Relaxed structures from a DFT study of interstitial H near the interface of Si3N4 on GaN(1-100)

They can include metastable forms and reference structures, such as a clean host or a free molecule. Learned potentials proposed many of the starting structures, and made any amorphous part.

A periodic cell (Ga80H19N150Si50, charge +1), relaxed in HSE06:
299
Lattice="12.7344 0 0 0 10.3688 0 -0.7444 -0.0573 24.4299" pbc="T T T"
Ga 4.707 2.409 0.473
Ga 10.936 2.437 0.529
Ga 7.794 2.594 0.453
N 4.555 4.474 0.512
N 1.424 9.605 0.611
Ga 1.449 2.502 0.695
N 10.844 4.457 0.737
N 1.312 4.575 0.682
N 7.7 4.61 0.694
N 10.846 9.691 0.689
Ga 1.283 7.699 0.949
Ga 10.836 7.726 0.928
Ga 4.567 7.755 0.93
N 4.739 9.694 0.853
Ga 7.722 7.713 0.964
N 7.773 9.651 0.978
N 9.341 1.949 1.541
Ga 12.53 10.329 1.532
N 3.096 1.929 1.598
N 12.536 1.915 1.562
N 6.264 1.989 1.584
Ga 2.964 5.137 1.595
Ga 3.041 10.337 1.647
Ga 9.356 0.011 1.739
Ga 6.12 5.128 1.693
Ga 9.289 5.135 1.738
Ga 12.447 5.137 1.702
N 2.922 7.087 1.743
Ga 6.23 0.05 1.801
N 6.108 7.062 1.834
N 12.422 7.1 1.844
N 9.291 7.073 1.875
N 2.975 4.512 3.441
N 12.53 9.714 3.421
Ga 12.521 2.537 3.451
Ga 3.026 2.556 3.457
Ga 6.187 2.569 3.466
Ga 9.342 2.554 3.451
N 6.133 4.508 3.508
N 9.312 4.494 3.542
N 12.498 4.49 3.51
N 2.98 9.696 3.471
Ga 2.945 7.734 3.578
Ga 6.135 7.748 3.624
Ga 9.316 7.749 3.649
Ga 12.48 7.756 3.628
N 6.17 9.711 3.587
N 9.359 9.712 3.551
N 1.403 1.929 4.369
N 4.595 1.929 4.41
N 7.766 1.93 4.412
N 10.938 1.923 4.394
Ga 1.375 5.138 4.413
Ga 4.543 5.152 4.438
Ga 1.379 10.344 4.388
Ga 4.558 10.346 4.448
Ga 10.963 10.343 4.43
Ga 10.913 5.138 4.467
Ga 7.724 5.151 4.466
N 1.358 7.096 4.477
N 4.528 7.105 4.492
N 7.717 7.101 4.525
N 10.906 7.094 4.531
Ga 7.767 10.35 4.477
Ga 1.389 2.555 6.243
N 1.378 9.698 6.227
Ga 10.937 2.55 6.266
Ga 4.576 2.567 6.268
Ga 7.753 2.563 6.276
N 1.384 4.508 6.254
N 4.555 4.518 6.271
N 7.727 4.511 6.291
N 10.916 4.5 6.295
Ga 1.367 7.738 6.308
Ga 4.544 7.749 6.324
Ga 7.725 7.745 6.346
Ga 10.91 7.735 6.348
N 4.547 9.705 6.269
N 7.755 9.7 6.285
N 10.955 9.694 6.263
N -0.194 1.914 7.187
N 2.977 1.931 7.185
N 6.16 1.937 7.209
N 9.348 1.919 7.195
Ga -0.212 5.131 7.2
Ga 9.316 5.137 7.23
Ga 2.968 5.151 7.209
Ga 6.141 5.156 7.227
N -0.221 7.087 7.218
N 2.953 7.105 7.221
N 6.129 7.11 7.244
N 9.31 7.091 7.245
Ga -0.191 10.328 7.192
Ga 2.953 10.343 7.181
Ga 9.356 10.333 7.178
Ga 6.152 10.351 7.17
Ga 2.983 2.579 9.037
N -0.208 4.482 9.032
Ga -0.24 7.721 9.046
Ga 2.954 7.751 9.049
N -0.18 9.677 9.024
N 2.961 9.708 9.01
N 6.152 9.721 8.977
N 9.347 9.676 8.984
Ga -0.189 2.531 9.052
Ga 9.348 2.548 9.053
Ga 6.165 2.588 9.069
N 2.985 4.528 9.052
N 6.147 4.532 9.062
N 9.296 4.496 9.065
Ga 9.287 7.721 9.081
Ga 6.133 7.765 9.079
Ga 4.568 0.028 9.873
Ga 7.758 -0.022 9.874
N 10.894 7.044 9.941
N 1.353 7.09 9.948
Ga 10.937 10.285 9.91
N 1.42 1.905 9.993
N 7.763 1.942 9.996
N 10.951 1.872 9.969
N 4.555 1.988 10.009
Ga 1.38 5.129 9.964
Ga 10.913 5.091 9.951
Ga 4.578 5.172 10.017
Ga 7.711 5.151 10.045
N 4.535 7.124 9.984
N 7.695 7.103 10.039
Ga 1.399 10.319 9.994
N 7.759 9.681 11.639
N 4.614 9.776 11.644
N 10.948 9.584 11.69
Ga 1.46 2.522 11.837
Ga 10.975 2.456 11.826
N 10.902 4.398 11.754
N 1.407 4.466 11.786
Ga 10.834 7.641 11.765
Ga 1.297 7.733 11.754
Ga 4.486 7.82 11.786
Ga 7.798 2.593 11.859
Ga 4.567 2.668 11.874
N 7.658 4.546 11.908
N 4.61 4.615 11.884
Ga 7.653 7.76 11.897
N 1.434 9.69 11.856
Ga 6.226 0.043 12.543
N 6.174 1.964 12.647
N -0.3 6.962 12.637
Ga 9.36 10.144 12.618
Ga -0.235 4.962 12.707
N 2.854 7.099 12.707
Ga -0.228 10.245 12.747
N 9.383 1.736 12.787
N -0.095 1.851 12.753
Ga 9.332 4.958 12.787
Ga 2.944 5.165 12.762
N 9.27 6.94 12.768
Ga 3.138 10.332 12.767
N 6.001 7.369 12.938
N 3.034 1.928 12.983
Ga 6.12 5.299 13.042
H 6.167 2.14 13.652
N 3.845 9.164 14.141
H 11.969 9.872 14.139
Si 2.673 7.981 14.229
N 8.966 9.199 14.204
Si -0.299 7.425 14.302
N 9.301 3.883 14.371
N -0.309 4.048 14.352
N 3.169 4.35 14.417
Si 9.277 7.543 14.443
Si 5.457 8.552 14.352
N 6.373 9.968 14.37
Si 9.583 2.194 14.504
Si -0.108 2.387 14.456
Si 2.91 2.667 14.647
N 1.06 8.451 14.619
N 6.015 5.002 14.997
N 10.879 7.508 14.964
N 11.167 1.779 15.121
Si 7.879 10.041 15.18
N 1.398 2.152 15.397
N 0.282 6.296 15.433
H 11.172 0.85 15.521
Si 4.472 4.429 15.528
N 8.419 6.321 15.496
N 8.584 1.23 15.621
N 2.876 7.154 15.696
N 4.263 2.661 15.813
Si -0.368 4.831 15.846
N 5.577 7.581 15.76
Si 9.175 4.684 15.853
H 10.937 7.272 15.946
Si 6.756 6.308 16.032
Si 1.274 7.454 16.096
H 7.319 3.531 16.473
N 10.772 4.854 16.516
N 7.698 9.047 16.543
Si 4.197 7.122 16.692
H 6.726 8.784 16.67
N 2.224 0.119 16.913
N 8.251 3.562 16.885
N 4.26 5.38 16.993
Si 1.612 1.764 17.131
H 1.575 4.872 17.114
N 0.635 4.51 17.235
Si 8.645 1.884 17.281
Si 4.412 2.252 17.472
N 0.796 8.029 17.578
H 9.906 9.788 17.596
N 6.599 6.267 17.909
Si 8.526 9.475 17.945
Si 1.035 9.727 17.864
N 4.771 0.617 18.041
N 12.042 9.951 17.953
N 2.833 2.538 18.141
Si 10.858 5.344 18.122
N 3.84 8.104 18.085
Si 3.428 9.851 18.105
N 5.614 3.299 18.237
N 7.732 0.676 18.295
N 0.232 2.001 18.273
N 10.092 2.114 18.273
Si 5.364 5.098 18.256
N 10.908 7.035 18.316
Si 12.079 8.217 18.47
Si 11.49 1.055 18.698
Si 0.351 3.7 18.706
H 2.321 6.199 18.859
Si 6.208 0.284 19.019
N 9.33 5.137 18.974
N 8.46 8.085 18.962
N 11.564 4.214 19.242
N 2.091 9.851 19.249
Si 6.858 7.522 19.267
Si 9.943 3.519 19.395
Si 9.531 6.845 19.386
Si 3.417 7.001 19.403
N 6.038 9.016 19.395
N 4.738 5.841 19.723
Si 5.791 2.768 19.895
Si 2.752 2.893 19.851
N 1.538 4.172 19.934
H 7.483 4.372 19.9
N -0.154 8.374 20.086
H 5.353 8.944 20.14
N 11.054 0.48 20.365
N 6.025 1.181 20.508
N 4.305 3.252 20.498
Si 1.472 8.928 20.515
N 6.935 3.854 20.59
N 2.796 7.809 20.816
N 9.433 2.833 20.922
H 12.058 3.328 20.887
N 2.1 1.815 20.99
N 9.966 6.89 21.007
N 6.869 7.24 20.997
Si 4.782 4.777 21.115
H 10.671 6.179 21.211
Si 11.864 9.519 21.165
H 2.737 1.112 21.332
H 6.942 6.279 21.288
Si 1.756 5.031 21.42
Si 10.595 1.715 21.552
N 12.073 2.57 21.564
N 0.69 9.798 21.808
Si 8.012 3.24 21.873
N 3.34 5.137 21.916
Si 0.905 2.237 22.109
Si 5.889 1.02 22.293
N 1.178 6.377 22.385
Si 9.777 7.83 22.382
Si 6.937 8.273 22.438
H 11.595 3.907 22.467
Si 2.628 7.49 22.512
N 10.975 9.062 22.527
N 8.514 9.035 22.646
N 1.224 3.889 22.67
N 5.593 4.867 22.678
N 5.742 9.599 22.672
N 11.47 4.857 22.845
N 7.113 2.114 22.907
N 8.456 4.605 22.85
N 2.687 9.199 23.103
N 10.136 1.323 23.192
H 2.072 3.814 23.222
N 4.427 1.265 23.302
Si 4.11 5.32 23.438
Si 9.831 10.021 23.385
Si 1.209 10.078 23.39
Si 0.281 5.289 23.475
Si 7.01 5.341 23.521
Si 4.193 9.934 23.535
N 1.014 1.395 23.563
Si 9.958 5.159 23.57
N 6.899 7.036 23.645
N 9.905 6.82 23.727
N 3.757 6.946 23.663
H -0.055 6.776 24.12
H 6.969 9.85 24.425

A periodic cell (Ga80H19N150Si50, net moment 1 μB), relaxed in HSE06:
299
Lattice="12.7344 0 0 0 10.3688 0 -0.7444 -0.0573 24.4299" pbc="T T T"
H 1.593 4.454 0.022
H 7.748 9.896 0.001
Ga 4.715 2.413 0.496
Ga 10.973 2.414 0.509
Ga 7.807 2.585 0.451
N 10.905 4.44 0.622
N 4.576 4.466 0.567
N 1.474 9.686 0.646
N 7.71 4.603 0.692
Ga 1.459 7.695 0.748
N 10.873 9.665 0.684
Ga 1.507 2.36 0.852
Ga 4.595 7.716 0.928
Ga 10.912 7.694 0.886
N 4.78 9.656 0.853
N 1.451 4.299 1.024
Ga 7.767 7.701 0.961
N 7.806 9.639 0.984
N 9.368 1.942 1.531
Ga 12.558 10.286 1.548
N 12.517 1.857 1.606
N 6.292 1.973 1.593
Ga 12.524 5.105 1.642
Ga 9.393 -0.002 1.734
N 3.188 1.852 1.679
Ga 3.049 5.108 1.716
Ga 6.143 5.115 1.704
Ga 9.339 5.114 1.692
N 12.547 7.078 1.734
Ga 3.095 10.286 1.679
Ga 6.257 0.032 1.799
N 6.154 7.048 1.832
N 2.998 7.054 1.814
N 9.354 7.052 1.847
Ga 9.374 2.537 3.439
N 12.559 9.674 3.431
Ga 3.074 2.529 3.503
Ga 12.537 2.526 3.457
Ga 6.219 2.552 3.472
N 3.042 4.479 3.549
N 6.168 4.492 3.525
N 9.353 4.48 3.509
N 12.52 4.482 3.497
Ga 12.551 7.712 3.549
N 3.019 9.665 3.512
N 9.391 9.696 3.547
Ga 2.988 7.707 3.606
Ga 6.169 7.733 3.62
Ga 9.364 7.73 3.623
N 6.202 9.696 3.592
N 1.424 1.908 4.382
N 4.645 1.906 4.449
N 7.802 1.917 4.416
N 10.959 1.903 4.405
Ga 1.402 5.112 4.423
Ga 10.95 5.127 4.445
Ga 1.406 10.319 4.389
Ga 10.998 10.319 4.425
Ga 4.598 5.139 4.488
Ga 7.768 5.137 4.45
N 1.388 7.069 4.486
N 4.584 7.09 4.526
N 7.765 7.089 4.514
N 10.963 7.081 4.494
Ga 4.594 10.326 4.465
Ga 7.801 10.336 4.472
Ga 1.411 2.54 6.249
N 1.4 9.684 6.238
Ga 10.958 2.539 6.263
Ga 4.609 2.554 6.29
Ga 7.781 2.553 6.274
N 1.403 4.492 6.273
N 4.593 4.504 6.316
N 7.758 4.503 6.286
N 10.938 4.491 6.286
Ga 1.387 7.723 6.303
Ga 4.579 7.739 6.34
Ga 7.758 7.734 6.334
Ga 10.946 7.721 6.317
N 4.576 9.694 6.291
N 7.781 9.69 6.286
N 10.978 9.68 6.263
N -0.176 1.904 7.195
N 2.999 1.92 7.197
N 6.195 1.928 7.226
N 9.373 1.91 7.202
Ga -0.194 5.121 7.199
Ga 2.99 5.141 7.217
Ga 6.18 5.149 7.239
Ga 9.344 5.131 7.222
N -0.2 7.077 7.22
N 2.977 7.096 7.228
N 9.346 7.084 7.234
Ga -0.171 10.317 7.192
Ga 2.974 10.333 7.184
Ga 6.182 10.343 7.175
Ga 9.382 10.323 7.174
N 6.17 7.103 7.255
Ga 2.998 2.575 9.043
N -0.197 4.478 9.037
Ga -0.228 7.716 9.042
N -0.168 9.673 9.029
N 2.974 9.703 9.017
N 6.17 9.718 8.985
N 9.362 9.672 8.985
Ga -0.176 2.526 9.054
Ga 9.364 2.546 9.054
Ga 6.185 2.585 9.078
N 2.999 4.524 9.065
N 6.168 4.528 9.076
N 9.31 4.495 9.064
Ga 2.968 7.746 9.05
Ga 9.307 7.717 9.069
Ga 6.155 7.762 9.083
Ga 4.581 0.027 9.872
Ga 7.775 -0.023 9.875
Ga 10.924 5.09 9.95
N 10.906 7.043 9.941
N 1.365 7.088 9.95
Ga 10.95 10.283 9.912
N 1.432 1.903 10
N 7.782 1.941 10.004
N 10.964 1.87 9.975
N 4.571 1.987 10.015
Ga 1.39 5.127 9.965
Ga 4.593 5.17 10.022
N 4.552 7.123 9.987
N 7.717 7.103 10.041
Ga 1.41 10.317 9.996
Ga 7.728 5.152 10.051
N 7.766 9.683 11.641
N 4.615 9.778 11.643
N 10.952 9.586 11.694
Ga 1.463 2.524 11.842
Ga 10.979 2.459 11.829
N 10.902 4.401 11.754
N 1.408 4.469 11.788
Ga 10.833 7.644 11.763
Ga 1.298 7.736 11.753
Ga 4.489 7.822 11.787
Ga 7.805 2.598 11.863
Ga 4.571 2.671 11.88
N 4.614 4.618 11.891
N 7.661 4.55 11.915
Ga 7.657 7.762 11.899
N 1.435 9.694 11.859
Ga 6.228 0.046 12.535
N 6.18 1.967 12.648
N -0.301 6.963 12.633
Ga 9.365 10.15 12.623
Ga -0.234 4.966 12.705
N 2.855 7.104 12.706
Ga 3.139 -0.03 12.767
N 9.386 1.743 12.79
N -0.095 1.858 12.758
Ga 9.335 4.964 12.79
Ga 2.945 5.17 12.763
N 9.269 6.946 12.772
Ga -0.225 10.25 12.755
N 6.003 7.373 12.942
N 3.035 1.934 12.989
Ga 6.118 5.304 13.056
H 6.175 2.136 13.653
N 3.837 9.17 14.137
H 11.957 9.895 14.146
Si 2.664 7.988 14.227
N 8.958 9.208 14.206
N -0.327 4.059 14.349
Si -0.306 7.428 14.296
N 9.289 3.894 14.374
N 3.156 4.361 14.418
Si 9.265 7.551 14.448
Si 5.448 8.56 14.354
N 6.361 9.977 14.359
Si 9.576 2.206 14.507
Si -0.116 2.399 14.46
N 1.048 8.459 14.605
Si 2.897 2.679 14.656
N 5.995 5.014 15.012
N 10.871 7.515 14.959
N 11.158 1.791 15.124
Si 7.865 10.057 15.17
N 1.385 2.167 15.4
N 0.275 6.306 15.429
H 11.165 0.87 15.541
Si 4.449 4.446 15.543
N 8.398 6.335 15.501
N 8.567 1.246 15.614
N 2.861 7.173 15.697
N 4.234 2.681 15.832
Si -0.387 4.844 15.844
N 5.555 7.594 15.764
Si 9.156 4.697 15.856
H 10.934 7.297 15.945
Si 6.733 6.322 16.05
Si 1.259 7.472 16.095
H 7.29 3.554 16.469
N 10.754 4.874 16.511
N 7.669 9.069 16.528
Si 4.172 7.144 16.707
H 6.695 8.817 16.661
N 2.201 0.131 16.896
N 8.222 3.577 16.878
N 4.225 5.401 17.001
Si 1.59 1.774 17.142
H 1.55 4.89 17.116
N 0.614 4.515 17.224
Si 8.615 1.9 17.278
Si 4.379 2.272 17.493
N 0.775 8.051 17.569
H 9.872 9.809 17.581
N 6.558 6.284 17.922
Si 8.491 9.501 17.931
Si 1.008 9.751 17.856
N 12.01 9.968 17.919
N 4.749 0.635 18.039
Si 10.844 5.357 18.124
N 3.809 8.132 18.09
Si 3.399 9.879 18.106
N 2.801 2.531 18.172
N 5.581 3.324 18.24
N 7.697 0.695 18.286
N 0.202 2.009 18.267
N 10.062 2.128 18.26
Si 5.315 5.12 18.279
N 10.889 7.055 18.305
Si 12.06 8.241 18.466
Si 11.456 1.059 18.686
Si 0.335 3.71 18.702
H 2.259 6.274 18.938
N 8.413 8.106 18.925
Si 6.177 0.308 19.026
N 9.31 5.152 18.957
N 11.539 4.214 19.226
N 2.058 9.913 19.24
Si 9.488 6.872 19.344
Si 6.819 7.549 19.275
Si 9.916 3.529 19.39
Si 3.384 7.062 19.445
N 6.003 9.042 19.406
N 4.684 5.867 19.738
Si 5.763 2.798 19.901
Si 2.709 2.916 19.892
N 1.515 4.194 19.901
H 7.462 4.391 19.899
N -0.154 8.432 20.065
H 5.3 8.97 20.136
N 10.995 0.465 20.334
N 5.998 1.206 20.51
N 4.28 3.277 20.495
Si 1.47 8.998 20.53
N 6.914 3.866 20.581
H 12.065 3.185 20.792
N 2.85 7.939 20.84
N 9.393 2.824 20.91
N 9.846 6.936 20.966
N 6.825 7.26 20.999
Si 4.691 4.807 21.135
N 2.084 1.97 21.156
H 10.409 6.113 21.221
Si 11.85 9.542 21.158
H 7.019 6.309 21.277
Si 1.676 5.04 21.418
Si 10.554 1.691 21.539
H 2.798 1.443 21.647
N 12.029 2.514 21.552
N 0.659 9.834 21.83
Si 7.969 3.24 21.855
N 3.241 5.11 21.932
H 11.295 3.986 22.044
N 1.024 6.56 22.069
Si 0.847 2.458 22.235
Si 5.872 1.028 22.297
Si 9.722 7.855 22.349
N 11.119 4.937 22.372
Si 6.901 8.286 22.442
Si 2.505 7.568 22.52
N 10.939 9.059 22.497
N 0.915 4.14 22.67
N 5.494 4.88 22.697
N 8.476 9.053 22.668
N 5.724 9.613 22.67
N 8.344 4.62 22.826
N 7.101 2.113 22.904
Si -0.103 5.535 22.876
N 2.674 9.277 23.105
N 10.115 1.31 23.188
N 4.425 1.281 23.319
Si 9.823 10.012 23.392
Si 1.209 10.169 23.398
Si 9.853 5.162 23.473
Si 3.986 5.292 23.456
Si 6.92 5.341 23.517
Si 4.188 9.948 23.543
N 1.011 1.487 23.607
N 6.856 7.04 23.642
N 9.886 6.821 23.679
N 3.603 6.918 23.667
H -0.321 6.087 24.204

A periodic cell (Ga80H19N150Si50, charge -1), relaxed in HSE06:
299
Lattice="12.7344 0 0 0 10.3688 0 -0.7444 -0.0573 24.4299" pbc="T T T"
H 7.723 9.902 0.01
Ga 4.692 2.446 0.482
Ga 10.956 2.441 0.53
Ga 7.783 2.593 0.465
N 1.456 9.607 0.609
Ga 1.503 2.517 0.65
N 10.832 4.456 0.748
N 1.331 4.566 0.654
N 7.685 4.608 0.708
N 10.869 9.69 0.703
N 4.633 4.452 0.781
Ga 1.325 7.68 0.9
Ga 4.541 7.664 0.896
Ga 10.856 7.72 0.929
N 4.756 9.626 0.864
Ga 7.723 7.712 0.989
N 7.79 9.649 0.994
N 12.566 1.919 1.548
N 9.355 1.95 1.547
Ga 12.573 10.331 1.509
N 3.104 1.9 1.622
N 6.274 1.962 1.604
Ga 2.979 5.132 1.611
Ga 3.06 10.309 1.637
Ga 9.373 0.012 1.738
Ga 9.282 5.134 1.732
Ga 12.476 5.135 1.659
Ga 6.226 0.031 1.795
Ga 6.129 5.142 1.757
N 2.909 7.08 1.811
N 12.444 7.096 1.829
N 6.118 7.074 1.86
N 9.304 7.073 1.884
Ga 12.539 2.54 3.425
Ga 9.351 2.556 3.444
N 12.543 9.715 3.42
Ga 3.033 2.553 3.451
Ga 6.197 2.569 3.462
N 2.967 4.504 3.485
N 9.317 4.497 3.55
N 12.507 4.493 3.498
N 2.99 9.697 3.491
N 6.162 4.505 3.578
Ga 2.948 7.735 3.594
Ga 9.326 7.75 3.648
Ga 6.134 7.755 3.63
Ga 12.498 7.752 3.603
N 6.178 9.715 3.605
N 9.37 9.714 3.559
N 1.405 1.928 4.379
N 4.604 1.931 4.425
N 7.78 1.931 4.425
N 10.952 1.927 4.391
Ga 1.376 5.138 4.413
Ga 4.545 5.147 4.446
Ga 10.926 5.141 4.447
Ga 1.388 10.345 4.381
Ga 10.979 10.345 4.418
Ga 4.563 10.351 4.448
Ga 7.74 5.155 4.485
N 1.355 7.097 4.5
N 4.535 7.103 4.516
N 7.728 7.108 4.538
N 10.92 7.097 4.53
Ga 7.776 10.354 4.473
Ga 1.39 2.559 6.236
N 1.379 9.703 6.236
Ga 4.579 2.572 6.266
Ga 7.76 2.567 6.273
Ga 10.943 2.554 6.253
N 1.379 4.511 6.268
N 4.556 4.521 6.295
N 7.738 4.514 6.316
N 10.92 4.505 6.292
Ga 1.365 7.742 6.309
Ga 10.917 7.739 6.337
Ga 4.547 7.752 6.327
Ga 7.73 7.751 6.345
N 4.55 9.709 6.281
N 7.76 9.706 6.293
N 10.959 9.699 6.264
Ga 6.155 -0.012 7.167
N -0.194 1.919 7.193
N 2.977 1.935 7.191
N 6.165 1.942 7.216
N 9.357 1.924 7.199
Ga -0.213 5.135 7.198
Ga 9.326 5.143 7.229
Ga 2.965 5.154 7.208
Ga 6.145 5.16 7.228
N 2.952 7.109 7.23
N 9.318 7.097 7.248
N 12.512 7.091 7.227
Ga -0.19 10.334 7.189
Ga 2.954 10.348 7.178
Ga 9.363 10.339 7.173
N 6.136 7.115 7.252
Ga 2.98 2.584 9.033
N -0.214 4.487 9.038
Ga -0.244 7.726 9.044
Ga 2.95 7.757 9.047
N -0.185 9.683 9.029
N 2.957 9.713 9.014
N 6.152 9.727 8.98
N 9.346 9.682 8.986
Ga -0.194 2.536 9.05
Ga 6.164 2.594 9.067
Ga 9.348 2.554 9.05
N 2.979 4.533 9.058
N 6.145 4.537 9.069
N 9.296 4.502 9.069
Ga 9.287 7.727 9.075
Ga 6.133 7.77 9.076
Ga 4.565 0.034 9.868
Ga 7.757 -0.015 9.871
N 10.891 7.049 9.94
N 1.349 7.094 9.948
Ga 10.934 10.291 9.913
N 1.416 1.91 9.994
N 7.763 1.948 9.999
N 10.947 1.877 9.975
N 4.553 1.993 10.007
Ga 1.373 5.133 9.963
Ga 10.909 5.096 9.953
Ga 4.572 5.176 10.013
Ga 7.71 5.156 10.044
N 4.532 7.129 9.981
N 7.695 7.108 10.037
Ga 1.394 10.324 9.992
N 7.753 9.687 11.637
N 4.607 9.782 11.64
N 10.94 9.588 11.694
Ga 1.45 2.525 11.836
Ga 10.964 2.459 11.832
N 10.889 4.4 11.755
N 1.395 4.47 11.786
Ga 10.826 7.646 11.76
Ga 1.287 7.737 11.75
Ga 4.477 7.826 11.779
Ga 7.793 2.596 11.862
Ga 4.558 2.672 11.87
N 7.651 4.549 11.906
N 4.599 4.618 11.878
Ga 7.646 7.764 11.891
N 1.424 9.695 11.854
Ga 6.22 0.048 12.54
N 6.166 1.969 12.645
N -0.31 6.962 12.628
Ga 9.35 10.145 12.626
Ga -0.247 4.963 12.706
N 2.846 7.102 12.697
N 9.372 1.734 12.796
N -0.106 1.856 12.752
Ga 9.322 4.958 12.793
Ga 2.934 5.168 12.758
N 9.265 6.943 12.755
Ga -0.236 10.25 12.752
Ga 3.128 10.336 12.762
N 5.994 7.374 12.922
N 3.026 1.93 12.974
Ga 6.107 5.3 13.034
H 6.156 2.144 13.65
N 3.828 9.164 14.129
H 11.961 9.89 14.145
Si 2.656 7.98 14.222
N 8.94 9.193 14.204
N -0.351 4.049 14.344
Si -0.31 7.422 14.293
Si 5.441 8.556 14.34
N 9.279 3.874 14.372
N 3.153 4.35 14.407
Si 9.265 7.539 14.432
N 6.357 9.971 14.365
Si 9.566 2.186 14.522
Si -0.121 2.392 14.457
Si 2.898 2.668 14.644
N 1.044 8.448 14.607
N 10.869 7.518 14.95
N 5.998 4.996 14.972
N 11.155 1.778 15.124
Si 7.859 10.035 15.192
N 1.386 2.157 15.381
N 0.267 6.288 15.415
Si 4.458 4.428 15.518
N 8.405 6.316 15.451
H 11.166 0.868 15.567
N 8.57 1.218 15.639
N 2.854 7.138 15.676
N 5.552 7.568 15.723
N 4.26 2.66 15.796
Si -0.403 4.833 15.841
Si 9.151 4.679 15.853
H 10.924 7.31 15.939
Si 6.748 6.307 16.001
Si 1.255 7.444 16.092
H 7.302 3.512 16.462
N 10.74 4.874 16.515
N 7.662 9.043 16.548
Si 4.178 7.117 16.672
H 6.692 8.769 16.664
N 2.186 0.11 16.867
N 8.231 3.547 16.877
N 4.236 5.372 16.983
Si 1.592 1.755 17.127
H 1.544 4.838 17.091
N 0.602 4.482 17.202
Si 8.614 1.867 17.315
Si 4.406 2.248 17.464
N 0.766 8.016 17.567
H 9.846 9.743 17.668
N 6.622 6.238 17.806
Si 1.002 9.724 17.843
N 12.005 9.938 17.933
N 4.754 0.607 18.012
N 3.818 8.128 18.032
Si 8.455 9.439 17.987
N 2.827 2.527 18.115
Si 10.815 5.352 18.133
Si 3.394 9.866 18.073
N 0.199 1.985 18.242
N 5.597 3.298 18.24
Si 5.395 5.101 18.206
N 7.681 0.655 18.329
N 10.061 2.101 18.294
N 10.862 7.047 18.329
Si 12.057 8.213 18.488
Si 11.468 1.033 18.711
Si 0.317 3.681 18.685
H 2.463 6.127 18.908
N 9.298 5.129 18.989
N 8.349 8.035 18.968
Si 6.143 0.282 19.06
N 11.539 4.215 19.22
N 2.058 9.886 19.206
Si 6.72 7.45 19.326
Si 9.938 3.515 19.424
Si 9.472 6.848 19.4
Si 3.461 7.073 19.404
N 5.967 9.007 19.468
N 4.96 6.048 19.663
Si 2.743 2.948 19.822
N 1.513 4.171 19.837
Si 5.739 2.834 19.938
H 7.533 4.317 19.87
N -0.134 8.396 20.079
H 5.303 8.971 20.239
N 11.037 0.455 20.367
N 5.893 1.22 20.522
N 4.268 3.474 20.456
Si 1.502 8.976 20.521
N 6.978 3.829 20.574
N 2.854 7.935 20.773
N 2.171 1.85 20.979
N 9.462 2.839 20.959
H 12.092 3.347 20.983
N 9.96 6.906 21.006
Si 4.759 4.995 21.096
N 6.919 7.237 21.062
H 10.691 6.217 21.193
Si 11.892 9.52 21.179
Si 1.689 5.031 21.344
H 7.148 6.296 21.346
H 2.866 1.23 21.372
N -0.608 2.506 21.546
Si 10.632 1.708 21.566
N 3.277 5.55 21.661
N 0.714 9.826 21.803
Si 8.012 3.244 21.886
Si 1 2.321 22.133
N 1.043 6.407 22.221
Si 5.869 1.012 22.327
Si 2.669 7.214 22.383
Si 9.789 7.835 22.394
H 11.545 3.878 22.489
Si 6.956 8.277 22.477
N 10.994 9.06 22.536
N 1.211 3.958 22.556
N 5.514 4.894 22.663
N 8.534 9.041 22.68
N 5.76 9.585 22.676
N 7.112 2.108 22.911
N 8.407 4.623 22.863
N 11.428 4.823 22.862
H 3.423 3.616 23.107
N 2.729 9.107 23.105
N 10.155 1.32 23.206
N 4.448 1.222 23.355
Si 0.328 5.203 23.359
Si 9.856 10.02 23.4
Si 1.293 10.06 23.372
Si 3.92 4.982 23.467
Si 6.924 5.344 23.527
Si 4.186 9.887 23.54
N 1.105 1.394 23.55
Si 9.929 5.154 23.575
N 9.902 6.818 23.731
N 6.879 7.043 23.677
N 3.528 6.658 23.764
H 0.094 6.802 24.063
